Simulation summary

We ran r2SCAN+U on GdMo5O8 (P21/c, monoclinic) and found that its mean Bader charge on gadolinium atoms is 2.22 e, its mean Bader charge on molybdenum atoms is 1.58 e and its mean Bader charge on oxygen atoms is -1.26 e. We ran r2SCAN meta-GGA on Ra3PaO6 (R-3, rhombohedral) and found that its mean Bader charge on radium atoms is 1.62 e, its mean Bader charge on protactinium atoms is 2.90 e and its mean Bader charge on oxygen atoms is -1.29 e. When RbKSnSe2S (P-1, triclinic) is calculated with r2SCAN+rVV10, the mean Bader charge on rubidium atoms is 0.82 e, the mean Bader charge on potassium atoms is 0.82 e, the mean Bader charge on tin atoms is 1.34 e, the mean Bader charge on selenium atoms is -0.94 e and the mean Bader charge on sulfur atoms is -1.11 e. When CsPtO2 (Cmcm, orthorhombic) is calculated with r2SCAN+rVV10, the mean Bader charge on cesium atoms is 0.87 e, the mean Bader charge on platinum atoms is 1.04 e and the mean Bader charge on oxygen atoms is -0.95 e. When BaSnTe2 (P21/c, monoclinic) is calculated with r2SCAN+rVV10, the mean Bader charge on barium atoms is 1.40 e, the mean Bader charge on tin atoms is 0.56 e and the mean Bader charge on tellurium atoms is -0.98 e. When Y2AuGe3 (Fmmm, orthorhombic) is calculated with r2SCAN meta-GGA, the mean Bader charge on yttrium atoms is 1.69 e, the mean Bader charge on gold atoms is -1.34 e and the mean Bader charge on germanium atoms is -0.68 e. We ran r2SCAN meta-GGA on Na3Zn4F12 (Im-3, cubic) and found that its mean Bader charge on sodium atoms is 0.91 e, its mean Bader charge on zinc atoms is 1.60 e and its mean Bader charge on fluorine atoms is -0.76 e. We ran r2SCAN+rVV10 on Zr2Te3 (C2/m, monoclinic) and found that its mean Bader charge on zirconium atoms is 1.62 e and its mean Bader charge on tellurium atoms is -1.08 e. We ran r2SCAN meta-GGA on α-caesium bifluoride and found that its mean Bader charge on cesium atoms is 0.93 e, its mean Bader charge on hydrogen atoms is 0.73 e and its mean Bader charge on fluorine atoms is -0.83 e. When Y5Sc4Mg (P2/m, monoclinic) is calculated with r2SCAN meta-GGA, the mean Bader charge on yttrium atoms is 0.62 e, the mean Bader charge on scandium atoms is -0.51 e and the mean Bader charge on magnesium atoms is -0.85 e. When La15GdO24 (C2, monoclinic) is calculated with r2SCAN meta-GGA, the mean Bader charge on lanthanum atoms is 2.10 e, the mean Bader charge on gadolinium atoms is 2.13 e and the mean Bader charge on oxygen atoms is -1.40 e. When C17H14O3S (P-1, triclinic) is calculated with r2SCAN+rVV10, the mean Bader charge on carbon atoms is -0.01 e, the mean Bader charge on hydrogen atoms is 0.07 e, the mean Bader charge on oxygen atoms is -1.33 e and the mean Bader charge on sulfur atoms is 3.20 e. When Y2ScPt7P3 (I-4m2) is calculated with r2SCAN meta-GGA, the mean Bader charge on yttrium atoms is 1.88 e, the mean Bader charge on scandium atoms is 1.75 e, the mean Bader charge on platinum atoms is -0.70 e and the mean Bader charge on phosphorus atoms is -0.20 e. We ran r2SCAN meta-GGA on MgZr4Ir5 (P4/mmm, tetragonal) and found that its mean Bader charge on magnesium atoms is 1.61 e, its mean Bader charge on zirconium atoms is 1.75 e and its mean Bader charge on iridium atoms is -1.72 e. We ran r2SCAN meta-GGA on Ca3YIn12 (P4/mmm, tetragonal) and found that its mean Bader charge on calcium atoms is 1.29 e, its mean Bader charge on yttrium atoms is 1.47 e and its mean Bader charge on indium atoms is -0.44 e. When Ba2AgPuO6 (I4/m, tetragonal) is calculated with r2SCAN+U, the mean Bader charge on silver atoms is 0.79 e, the mean Bader charge on barium atoms is 1.62 e, the mean Bader charge on plutonium atoms is 2.65 e and the mean Bader charge on oxygen atoms is -1.11 e. We ran r2SCAN+rVV10 on C4H4O4 (Pc, monoclinic) and found that its mean Bader charge on carbon atoms is 0.82 e, its mean Bader charge on hydrogen atoms is 0.41 e and its mean Bader charge on oxygen atoms is -1.23 e. When Ac3BiSn4O14 (R-3m) is calculated with r2SCAN meta-GGA, the mean Bader charge on bismuth atoms is 1.95 e, the mean Bader charge on actinium atoms is 2.29 e, the mean Bader charge on tin atoms is 2.56 e and the mean Bader charge on oxygen atoms is -1.36 e. When La3Ag3Ga2 (Cmcm, orthorhombic) is calculated with r2SCAN meta-GGA, the mean Bader charge on lanthanum atoms is 1.39 e, the mean Bader charge on silver atoms is -0.97 e and the mean Bader charge on gallium atoms is -0.62 e. We ran r2SCAN meta-GGA on Ti2PtGa2 (P4/mbm) and found that its mean Bader charge on titanium atoms is 1.36 e, its mean Bader charge on platinum atoms is -1.61 e and its mean Bader charge on gallium atoms is -0.55 e. When AuGa4S7 (Pmn21, orthorhombic) is calculated with r2SCAN+rVV10, the mean Bader charge on gold atoms is 0.27 e, the mean Bader charge on gallium atoms is 1.31 e and the mean Bader charge on sulfur atoms is -0.78 e. We ran r2SCAN+rVV10 on La4SnPTe2 (P2/m, monoclinic) and found that its mean Bader charge on lanthanum atoms is 1.57 e, its mean Bader charge on tin atoms is -1.77 e, its mean Bader charge on phosphorus atoms is -1.84 e and its mean Bader charge on tellurium atoms is -1.34 e. When K2Cd2PoO6 (C2/m, monoclinic) is calculated with r2SCAN meta-GGA, the mean Bader charge on potassium atoms is 0.86 e, the mean Bader charge on cadmium atoms is 1.28 e, the mean Bader charge on polonium atoms is 2.91 e and the mean Bader charge on oxygen atoms is -1.20 e. When Tl2AgCaBr5 (Cmc21, orthorhombic) is calculated with r2SCAN+rVV10, the mean Bader charge on thallium atoms is 0.70 e, the mean Bader charge on silver atoms is 0.46 e, the mean Bader charge on calcium atoms is 1.56 e and the mean Bader charge on bromine atoms is -0.68 e.